Computed values

| Compound | Space group | System | Functional | Remark | Result |
|---|---|---|---|---|---|
| barium nickel trioxide | P6_3mc, #186 | Ta_Ba defect, 1 out of 6 | DFT-PBEsol | - | net μ_spin per cell 3 Bohr magnetons; largest local spin magnetic moment μ_spin 0.703 Bohr magnetons |
| CuAu-ordered copper aluminum selenide | P-4m2, #115 | Ni_Cu defect, 1 out of 8 | rVV10 | - | net μ_spin per cell 1 Bohr magnetons; largest local spin magnetic moment μ_spin 0.550 Bohr magnetons |
| ilmenite-type ZnTiO3 | R-3 | Ni substituting for Zn, 25% Ni | DFT (LDA) | - | net μ_spin per cell 2 Bohr magnetons; largest local spin magnetic moment μ_spin 1.471 Bohr magnetons |
| W3MoS2Se6 | Cm, #8 | Nb_W defect (next to 6 Se), 1 out of 6 | r2SCAN+rVV10 | doubtful | net μ_spin per cell 0.167 Bohr magnetons; largest local spin magnetic moment μ_spin 0.059 Bohr magnetons |
| stannic sulfide | R-3m, #166 | Fe_Sn defect (site 1 of 2), 1 out of 12 | rVV10 | - | net μ_spin per cell 2 Bohr magnetons; largest local spin magnetic moment μ_spin 1.933 Bohr magnetons |
| scandium orthotantalate | P2/m, #10 | neutral v_Ta defect, supercell size: 24 atoms | DFT (LDA) | doubtful: the cell, or its vacuum, may be too small for this result | net μ_spin per cell 3 Bohr magnetons; largest local spin magnetic moment μ_spin 0.914 Bohr magnetons |
| ordered Cd0.5Hg0.5Te | I-42d, #122 | Au_Cd defect, 1 out of 8 | DFT-PBEsol | doubtful | net μ_spin per cell 0.420 Bohr magnetons; largest local spin magnetic moment μ_spin 0.056 Bohr magnetons |
| Ga2SiO5 | Cmcm, #63 | Ni_Ga defect, 12.5% Ni-doped | DFT-r2SCAN | - | net μ_spin per cell 1 Bohr magnetons; largest local spin magnetic moment μ_spin 0.851 Bohr magnetons |
| intermetallic Co4Ga3Sn | R-3m, #166 | Sb_Sn defect, 1 out of 4 | r2SCAN+rVV10 | doubtful | net μ_spin per cell 10.09 Bohr magnetons |
| sodium lithium tantalum sulfide Na2LiTaS4 | P-42m, #111 | Mo_Ta defect, 1 out of 4 | DFT-PBEsol | - | net μ_spin per cell 1.001 Bohr magnetons; largest local spin magnetic moment μ_spin 0.670 Bohr magnetons |
| MgV4O10 | P-1 | W substituting for V (4-fold site), 1 in 8 | DFT-HSE06 | - | net μ_spin per cell 5 Bohr magnetons; largest local spin magnetic moment μ_spin 1.744 Bohr magnetons |
| RaMnTeO6 | P312, #149 | neutral Ra_i defect, supercell size: 27 atoms | HLE16 | - | net μ_spin per cell 10.93 Bohr magnetons; largest local spin magnetic moment μ_spin 3.712 Bohr magnetons |
| beta-Ga2O3 | C2/m | Ni substituting for Ga (6-fold site), 12.5% Ni | DFT (LDA) | - | net μ_spin per cell 1 Bohr magnetons; largest local spin magnetic moment μ_spin 0.716 Bohr magnetons |
| yttrium scandium gallium nitride Y2ScGaN4 | C2/m, #12 | neutral v_Y defect, supercell size: 32 atoms | DFT-PBEsol | doubtful | net μ_spin per cell 0.418 Bohr magnetons; largest local spin magnetic moment μ_spin 0.157 Bohr magnetons |
| MnPbTeO6 | P312, #149 | neutral v_O defect, supercell size: 27 atoms | DFT-PBEsol | not the ground state | net μ_spin per cell 9 Bohr magnetons; largest local spin magnetic moment μ_spin 2.445 Bohr magnetons |
| potassium yttrium bismuth sulfide K2YBiS4 | P2/m, #10 | neutral Y_i defect, supercell size: 32 atoms | r2SCAN+D3(BJ)-ATM | - | net μ_spin per cell 1 Bohr magnetons; largest local spin magnetic moment μ_spin 0.300 Bohr magnetons |
| zirconium molybdenum oxide ZrMoO5 | C2/c, #15 | Cl_O defect (site 2 of 3), 1 out of 20 | DFT-PBEsol | doubtful: it relaxed to a cell whose proportions differ from the given one's by over 8% | net μ_spin per cell 1 Bohr magnetons; largest local spin magnetic moment μ_spin 0.382 Bohr magnetons |
| uranium nitride chloride | P4/nmm, #129 | O_N defect, 1 out of 8 | HSEsol | - | net μ_spin per cell 17 Bohr magnetons; largest local spin magnetic moment μ_spin 1.716 Bohr magnetons |
| Li2VF6 | P42/mnm | Zn substituting for Li, 1 in 8 | DFT-HSE06 | - | net μ_spin per cell 5 Bohr magnetons; largest local spin magnetic moment μ_spin 1.531 Bohr magnetons |
| half-Heusler TiPtGe | F-43m | Sc substituting for Pt, 1 in 8 | DFT-PBEsol | - | net μ_spin per cell 3 Bohr magnetons; largest local spin magnetic moment μ_spin 0.482 Bohr magnetons |
| Sr3VSi2O8 | P-3m1, #164 | Sn_Si defect, 1 out of 6 | r2SCAN+D3(BJ)-ATM | - | net μ_spin per cell 9 Bohr magnetons; largest local spin magnetic moment μ_spin 2.279 Bohr magnetons |
| SrRuFeO6 | P312 | Mn substituting for Fe, 1 in 6 | r2SCAN+rVV10 | - | net μ_spin per cell 35 Bohr magnetons; largest local spin magnetic moment μ_spin 2.612 Bohr magnetons |
| CoTeBr | Cm, #8 | neutral v_Br defect, supercell size: 36 atoms | rVV10 | doubtful: it relaxed to a cell whose proportions differ from the given one's by over 8% | net μ_spin per cell 1 Bohr magnetons; largest local spin magnetic moment μ_spin 0.335 Bohr magnetons |
| copper indium aluminum oxide Cu4In3AlO8 | P-3m1, #164 | neutral v_In defect (site 2 of 2), supercell size: 48 atoms | vdW-DF2 | - | net μ_spin per cell 3 Bohr magnetons; largest local spin magnetic moment μ_spin 0.295 Bohr magnetons |
| cubic hafnium vanadate | Pa-3, #205 | In_V defect, 1 out of 8 | DFT-r2SCAN | - | net μ_spin per cell 2 Bohr magnetons; largest local spin magnetic moment μ_spin 0.522 Bohr magnetons |
| WVO4 | P-421m | Nb substituting for W, 25% Nb | DFT-HSE06 | doubtful: the cells may be in different spin or electronic states, so their differences needn't come from the stated change | net μ_spin per cell 11 Bohr magnetons |
| ordered Sn0.25Si0.75O2 | C2, #5 | neutral v_Si defect (site 1 of 2), supercell size: 24 atoms | DFT-r2SCAN | - | net μ_spin per cell 4 Bohr magnetons |
| γ-TeO2 | P212121 | P substituting for O (next to 1 Te), 1 in 16 | PBEsol+D3(BJ) | - | net μ_spin per cell 1 Bohr magnetons; largest local spin magnetic moment μ_spin 0.354 Bohr magnetons |
| CsRbHgTe | F-43m | neutral Rb vacancy, 32-atom cell | DFT-PBEsol | - | net μ_spin per cell 0.999 Bohr magnetons; largest local spin magnetic moment μ_spin 0.183 Bohr magnetons |
| magnesium nickel oxide MgNiO2 | Pmmm, #47 | Cu_Ni defect, 1 out of 8 | SOGGA11 | - | net μ_spin per cell 1 Bohr magnetons; largest local spin magnetic moment μ_spin 1.276 Bohr magnetons |
| Li2NbO3 | C2/m | Mg substituting for Li (site 3 of 3), 1 in 12 | DFT-PBEsol | doubtful | net μ_spin per cell 0.471 Bohr magnetons; largest local spin magnetic moment μ_spin 0.065 Bohr magnetons |
| ordered Mg0.5Hg0.5S | I-42d, #122 | neutral v_Hg defect, supercell size: 40 atoms | DFT-PBEsol | doubtful: the moment doesn't fit the electron count, so bands are partly filled on this k-mesh | net μ_spin per cell 1.527 Bohr magnetons; largest local spin magnetic moment μ_spin 0.163 Bohr magnetons |